When the gas-phase reaction Al(C2H5)Br2 → AlHBr2 + C2H4 is calculated with CCSD(T)//PBE0-D3(BJ) (remark: the same calculation in ωB97M-V missed its lab check on main-group barriers), the activation enthalpy at 298 K (one step) is 154.3 kJ mol⁻¹.

We ran r²SCAN+rVV10 on the etch step (*O)SiF3 + PF5(g) → *OPF4 + SiF4(g) (PF5 breaking the last Si-O back bond; once the site has reacted with 2 HF) on amorphous SiO2 with 4.1 OH per nm² (at the Si that starts bonded to F at 1.56, F at 1.57, F at 1.57 and O at 1.60 Å, whose 1.60 Å bond breaks, 1.45 nm² cell) (remark: not checked against measurements; one patch of a glass that a learned potential made; one site of one small amorphous model; the surface is metastable, as it has a lower form) and found that its binding energy of the reactant to the surface (negative if bound) is -0.47 eV, its ΔE_rxn with reactants and products at infinite separation is 0.09 eV, its energy of the separated products relative to the separated reactants for the best site found is -0.15 eV and its ΔE (separated reactants → adsorbed products) is -0.28 eV.

We ran rev-vdW-DF2 on PH3(ads) on CoSi2(111) with Si termination and found that its change in zero-point vibrational energy (ZPVE) upon adsorption is 0.11 eV, its total net Bader charge summed over the adsorbate atoms is 0.11 e, its ΔΦ (after minus before adsorption) at one adsorbate per 1.12 nm² is -0.53 eV and its highest harmonic vibrational frequency of the adsorbate is 2293 cm^-1.

When a supported cluster of 4 titanium atoms on bare β-Mo2N(001) (most stable structure that is 3D or stands on the surface) is calculated with PBEsol, the closest Ti···Ti contact within the cluster is 2.62 Å, the shortest distance to a surface N atom is 2.01 Å, the Bader net charge on the supported cluster (positive = electron-deficient) is 1.86 e, the μ_spin(cluster), Hirshfeld is 3.4 Bohr magnetons and the cluster–substrate binding energy excluding the relaxation of the detached cluster (positive = bound) is 9.96 eV.

We ran rev-vdW-DF2 on SiCl2I2 adsorbed on Si-terminated C49-TiSi2(021) (axes a < c < b) and found that its minimum adsorbate–surface I–Si distance is 2.91 Å, its minimum adsorbate–surface I–Ti distance is 2.96 Å, its length of the longest Cl-Si bond within the adsorbed species is 2.08 Å and its length of the longest Si-I bond within the adsorbed species is 2.65 Å.

We ran r²SCAN+rVV10 on a rearranged form of amorphous Si3N4 with NH2 and NH, after adsorbing 5.2 HF per nm² (1.16 nm² cell) (remark: a rebuilt layer, which a real surface needn't reach; from a provisional projection; one patch of a glass that a learned potential made) and found that its mean ICOHP in the unmodified structure for the back bonds to N that remain intact when surface Si binds 1 added F and is lifted is -7.85 eV and its average ICOHP(Si–N) after modification over the back bonds that remain intact for a lifted surface Si bound to 1 added F is -8.52 eV.

When non-polar orthorhombic (Pbcn) HfO2 with Sc on 6.25% of the cation sites and Nb on 6.25% of the cation sites (stress-free, one quasi-random Hf28Sc2Nb2O64 cell) is calculated with r2SCAN (remark: not checked against measurements), the shortest cell edge in the pseudocubic setting is 4.893 Å, the intermediate pseudocubic lattice constant is 5.211 Å and the longest pseudocubic lattice constant is 5.734 Å.

We ran r2SCAN on interstitial H in cubic Y2O3 (Ia-3) (charge +1, C1 symmetry, local vibrational mode: the 3rd highest of 3, a bend or wag of H across its bond to O) and found that its harmonic frequency ω is 838 cm^-1 and its harmonic LVM frequency with one ¹⁶O located 0.99 Å from the defect H replaced by ¹⁸O is 837 cm^-1.

When a single N-for-O substitution in a low-density model of amorphous InGaZnO4 at 4.75 g/cm³ (O site, original bond lengths 1.80 Å (Ga), 1.91 Å (Zn), 2.10 Å (Zn)) is calculated with HISS (remark: a learned potential made the glass; not checked against measurements, and a related check on crystals missed; one site in one model), the reaction energy ΔE for V_O (charge 0) + ½N2 → filled site (charge -1) with E_F at the conduction band minimum (negative if favourable) is 0.28 eV and the reaction energy ΔE for V_O (charge +2) + ½N2 → filled site (charge -1) with E_F at the conduction band minimum (negative if favourable) is -2.44 eV.

We ran CCSD(T)//ωB97X-D3(BJ) on the reaction Ta(NH2)3(g) + e⁻ → Ta(NH2)2⁺(g) + NH2(g) + 2e⁻ (remark: not checked against measurements; a ground state's spin is unsure) and found that its thermochemical threshold at 0 K is 10.81 eV.

We ran HSE06 on Sb on Si's site in Si2CN4 (Aea2) (remark: a charge may not be stable; this method missed its lab check on levels) and found that its FWHM at room temperature of the luminescence from electron capture by a centre of charge 0 is 0.80 eV.

We ran ωB97M-V/SMD//B3LYP-D4 on the aqueous cleavage of the Si-O bond of Si(CH3)3-OSiH3 (a cluster model of a low-k organosilicate) by water (helped by NH4⁺) (3 further explicit waters, etchant at 1 mol/L, direct path with no adduct) (remark: this method missed its lab check) and found that its ΔG_RC relative to isolated reactants (T = 25 °C) is 30.8 kJ mol⁻¹, its Gibbs energy of the transition state relative to the separated reactants (Si-O forms, Si-O breaks and H transfer, 25 °C) is 120.0 kJ/mol and its Gibbs free energy of the product complex relative to the separated reactants at 25 °C is 40.5 kJ mol⁻¹.

We ran PBEsol ΔSCF on r²SCAN+rVV10 geometries on an S atom (bonded to 3 O and C) of intact adsorbed MeSO3H on Ru(0001), with a quarter layer of O in hcp hollows (2×2) (coverage 0.99 per nm²) (remark: not checked against measurements; at best metastable, as a reacted form is lower) and found that its core-level S 2p3/2 binding-energy shift (relative to S bonded to 3 O and C in gaseous MeSO3H, after adding the adsorbate-free surface's work function) is -1.27 eV.

We ran scalar-relativistic r²SCAN on a two-atom system of uncharged S and Lu in free space (lowest state found, a positive value means Lu is the positive end of the dipole) and found that its net electric dipole at a pair distance of 1.2 Å is -0.70 D, its net electric dipole at a pair distance of 1.3 Å is -0.77 D, its net electric dipole at a pair distance of 1.4 Å is -0.13 D, its net electric dipole at a pair distance of 1.5 Å is 1.26 D, its net electric dipole at a pair distance of 1.6 Å is 2.40 D and its net electric dipole at a pair distance of 1.8 Å is 3.91 D.

We ran LAK on r²SCAN geometries on an In atom (bonded to 6 O; 3.83 Å from the defect) at interstitial H (charge -1; as H on metal; nearest metals Ga at 1.8 Å, In at 1.8 Å, In at 2.9 Å, Ga at 3.0 Å and Ga at 3.3 Å) in amorphous indium gallium oxide with an atomic In:Ga ratio of 2:1 (remark: such values missed their lab check, which had only other elements; a learned potential made the glass; usually not the lowest form at this charge) and found that its ¹¹⁵In C_Q is 101 MHz.

We ran ωB97M-V with measured sublimation enthalpies on the reaction 3 Al(CH3)3(g) + 1/2 [RhCl3]2(g) + 3/2 H2(g) → Rh(s) + 3 Al(CH3)2Cl(g) + 3 CH4(g) (remark: this method missed its lab check) and found that its ΔH_rxn(298 K) is -7.96 eV.

When a slab model of the tetragonal HfO2 (100) surface (P42/nmc, free-standing, 8 cation layers) (HCl adsorbed on both surfaces at 1 per 37 Å² each, indexed to lattice parameters 3.6, 3.6 and 5.2 Å) is calculated with PBEsol on r²SCAN+rVV10 geometries (remark: not checked against measurements; sensitive to the arrangement of H), the absolute electrostatic potential energy difference between the vacuum regions on either side of the slab is 0.00 eV.

We ran DD-RSH-CAM on gold at an interstitial site (Au_i) in α-Al2O3 (R-3c, no. 167) (remark: a lower state may be missing; spin-orbit coupling matters here, and is left out; the carriers may be the host's own; less sure for a partly filled d or f shell; the host's gap may be too wide; the guest may have taken a host atom's site; this method missed its lab check) and found that its (3+/4+) transition level above the valence band is 2.06 eV, its (3+/4+) transition level below the conduction band is 7.92 eV, its (2+/3+) triple donor level above the valence band is 3.35 eV, its (2+/3+) triple donor level below the conduction band is 6.63 eV, its (+/2+) double donor level above the valence band is 4.06 eV and its (+/2+) double donor level below the conduction band is 5.92 eV.

We ran r2SCAN on wurtzite Al0.75Sc0.25N with 2.08% of the anions replaced by As (fully relaxed, single Al36Sc12N47As SQS) (remark: the same calculation in HSE06 missed its lab check) and found that its calculated E_g (counting any defect levels) is 3.12 eV.

We ran r²SCAN+rVV10//rev-vdW-DF2 on N(CH3)2(ads) on NiSi(111) with Ni/Si termination (remark: the same calculation in rev-vdW-DF2 missed its lab check) and found that its formation energy E_f with respect to gaseous CH4, NH3 and H2 is 0.75 eV.

We ran r²SCAN-D4//ωB97X-D3(BJ) on the gas-phase silylation SiH2I2 + SiH4 → SiH3SiH2I + HI (remark: not checked against measurements) and found that its molar reaction enthalpy Δ_rH at T = 298 K is 71.6 kJ mol⁻¹.

We ran r2SCAN on Li2IrIn (F-43m) (r2SCAN structure) and found that its mean Fermi velocity v_F is 8.90 ×10⁵ m/s.

We ran r2SCAN on an In atom (bonded to 5 O; 3.98 Å from the defect) at interstitial H (charge -1; as a hydroxyl; nearest metals In at 2.4 Å, In at 2.5 Å, Ga at 2.6 Å, Zn at 2.7 Å and Zn at 2.8 Å) in amorphous In-Ga-Zn oxide (In:Ga:Zn = 3:1:2) (remark: such values missed their lab check, which had only other elements; a learned potential made the glass; metals trap two of the electrons, and in HSE06 such forms are almost never as stable as charge +1; the sign means little, as η is near 1) and found that its ¹¹⁵In C_Q is 148 MHz and its EFG asymmetry parameter η is 0.97.

When off-center C on the Al site in Pt2Al3 (P-3m1, no. 164) (aluminum site, Wyckoff 1a) is calculated with r²SCAN + defect scattering theory (remark: not checked against measurements), the direction-averaged residual resistivity per atomic percent in the dilute limit is 14.4 μΩ cm per at.%, the dilute-limit defect resistivity per at.% for current along a is 9.32 μΩ cm per at.% and the out-of-plane (c-axis) residual resistivity per at.%, dilute limit is 24.6 μΩ cm per at.%.

When an N dangling bond (back-bonded to two Si) near the nitrided SiO2/Si(001) interface (a-SiO2, 2.0 Å from interface 2, E_F at Si VBM, chemical potential from the H2 molecule) is calculated with HSE06 (remark: one site in one model; not checked against measurements), the formation energy relative to the H-passivated site (q = 0) is 2.91 eV and the formation energy relative to the H-passivated site (q = -1) is 2.67 eV.

When sodium at an interstitial site (Na_i) in Ta3N5 (Cmcm, no. 63) is calculated with DD-RSH-CAM (remark: a lower state may be missing; this method missed its lab check), the most positive thermodynamically stable charge state is 1 e and the lowest charge state that is stable is 0.00 e.

When the electron-induced heterolytic cleavage TaF3Cl2 → TaF3Cl⁺ + Cl⁻ in the gas phase is calculated with CCSD(T)//ωB97X-D3(BJ) (remark: not checked against measurements), the thermochemical threshold at 0 K is 8.12 eV.

When the electron-induced heterolytic cleavage NbF5(CO) → NbF4(CO)⁺ + F⁻ in the gas phase is calculated with ωB97M-V//ωB97X-D3(BJ) (remark: not checked against measurements), the thermochemical threshold at 0 K is 9.75 eV.

When a single W adatom on W(100) is calculated with RPBE (remark: the same calculation in r2SCAN+rVV10 missed its lab check on barriers; probably depends on the cell's size), the lowest hopping diffusion barrier is 1.935 eV and the surface exchange barrier is 2.079 eV.

We ran LAK on r²SCAN geometries on an H atom (neighbours In at 1.98 Å (which has 5 O), In at 2.00 Å (5 O); nearest O at 2.46 and 2.60 Å) at an O vacancy holding one H (charge 0; as H on metal; the missing O was bonded to 1 In and 2 Ga; nearest metals Ga at 1.8 Å, Ga at 1.9 Å, In at 2.2 Å, Ga at 3.5 Å and Ga at 3.8 Å) in amorphous mixed oxide of indium, gallium and zinc in the atomic proportions 2:3:1 (remark: a learned potential made the glass; this form is never the stable one in HSE06) and found that its s-like net spin within the atom's PAW radius is 0.019 electrons.

When the Si-C hydrolysis step in acidic wet etching of low-k OSG (modeled by the SiF3-CH3 cluster) with aqueous H3O⁺ (1 further explicit water, etchant at 1 mol/L, associative path) is calculated with r²SCAN-D4/SMD//B3LYP-D4 (remark: this method missed its lab check; a structure keeps a stray imaginary mode; with so few waters the separated reactants lie too high, so the etchant seems too reactive), the Gibbs free energy of the product complex relative to the separated reactants at 25 °C is -8.2 kJ mol⁻¹.

We ran r²SCAN with HSE06 band edges on carbon substituting for oxygen (CO) in anatase (TiO2) (remark: a charge may not be stable; the host's gap is unsure) and found that its (2-/4+) transition level above the valence band is 3.04 eV and its (2-/4+) transition level below the conduction band is 0.59 eV.